At the HSE06+D3(BJ) level, a freestanding sheet of Pd2GeO6 (C2/m) (2 layers thick) shows a CBM effective mass of 1.05 m₀.